Computed values

With HSE06, we obtain for ZrNi2Si2 (space group I4/mmm) (+2.25% shear strain between [100] and [001]) a density of electronic states g(E) within roughly 0.2 eV on either side of the Fermi level of 0.372 states/eV per atom. With LDA, we obtain for zinc-blende tantalum nitride a density of electronic states g(E) within roughly 0.2 eV on either side of the Fermi level of 0.640 states/eV per atom, an avg. Fermi velocity v_F of 4.105 10⁵ m/s and an E − E(WC-type) of 570.3 meV/atom. With optPBE-vdW, we obtain for tetragonal ScNbBi (space group I4/mmm) a density of electronic states g(E) within roughly 0.2 eV on either side of the Fermi level of 0.763 states/eV per atom. With PBEsol, we obtain for NbFe2 (space group Fd-3m) (spins alternating (001) planes) a density of electronic states g(E) within roughly 0.2 eV on either side of the Fermi level of 1.235 states/eV per atom, a largest atomic spin magnetic moment of 0.721 μB and an energy relative to the ferromagnetically initialized state of 15.32 meV per Fe atom. With rev-vdW-DF2, we obtain for monoclinic HfTaSnS₆ (space group Cm) (on the lattice of HfVSnS6) a density of electronic states g(E) within roughly 0.2 eV on either side of the Fermi level of 0.234 states/eV per atom. With r2SCAN, we obtain for tetragonal YAg₂Ga₂ (space group I4/mmm) (at 2.5 GPa) a density of electronic states g(E) within roughly 0.2 eV on either side of the Fermi level of 0.471 states/eV per atom. Calculations on tetragonal PrNiSi (space group P4/nmm) with r²SCAN+SOC (remark: 4f moments left out) yield a density of electronic states g(E) within roughly 0.2 eV on either side of the Fermi level of 0.862 states/eV per atom and a largest atomic spin magnetic moment of 0.005 μB. Calculations on orthorhombic MgRh₄Al₃ (space group Cmmm) with MS-PBEl yield a density of electronic states g(E) within roughly 0.2 eV on either side of the Fermi level of 0.171 states/eV per atom. With r²SCAN+SOC, we obtain for tetragonal Lu₅Ru₄In (space group P4/mmm) a density of electronic states g(E) within roughly 0.2 eV on either side of the Fermi level of 0.596 states/eV per atom. Calculations on tetragonal Y₂CoNi₄Si₃ (space group P4̄m2) (at 4 GPa) with r2SCAN yield a density of electronic states g(E) within roughly 0.2 eV on either side of the Fermi level of 0.618 states/eV per atom, a spin polarisation near the Fermi level of -11.63 % and a largest atomic spin magnetic moment of 1.911 μB. Calculations on tetragonal ZrIn₂Ga (space group I4/mmm) with OFR2 yield a density of electronic states g(E) within roughly 0.2 eV on either side of the Fermi level of 0.300 states/eV per atom and an avg. Fermi velocity v_F of 7.238 10⁵ m/s. Calculations on Pd5Ni (space group P-62m) with r2SCAN (remark: doubtful: the run may have ended in a false, metastable or unconverged electronic or spin state) yield a density of electronic states g(E) within roughly 0.2 eV on either side of the Fermi level of 1.233 states/eV per atom and a spin polarisation near the Fermi level of -64.62 %.